First-principles data

With r²SCAN+rVV10, we obtain for Cd3PI3 (Pmm2) a magnetization M of 0.00 μ_B/atom.

Calculations on chalcopyrite AgAlSe2 (I-42d) with r²SCAN+rVV10 yield a magnetization M of 0.00 μ_B/atom.

With DFT-PBE, we obtain for PbSnTa2S4 (P-3m1) a magnetization M of 0.00 μ_B/atom.

Calculations on ScInF6 (Fm-3m) with DFT-r2SCAN yield a magnetization M of 0.00 μ_B/atom.

Calculations on LuCdCI (P-3m1) with r²SCAN+D4 yield a magnetization M of 0.00 μ_B/atom.

Calculations on SrOs2O6 (P-31m) with DFT-r2SCAN yield a magnetization M of 0.00 μ_B/atom.

Calculations on LiCaTaS4 (Pnma) with DFT-r2SCAN yield a magnetization M of 0.00 μ_B/atom.

With vdW-DF3-opt2, we obtain for KCaIrH6 (F-43m) a magnetization M of 0.00 μ_B/atom.